Calculated properties

Within r2SCAN+rVV10, the (211) zinc-blende HgTe surface is found to have a surface formation energy of 0.30 J m-2.

Y27ZnB53 (space group #187) was studied in r2SCAN, where its ΔH_f equals -0.61 eV per atom.

Pb3V2O8 (space group R-3m) was studied in r2SCAN, where its r2SCAN high-frequency relative permittivity equals 5.45.

Within HSE06, TiGeO4 (space group P-421m) is found to have a calculated smallest valence-to-conduction band separation at the same k-point of 3.27 eV.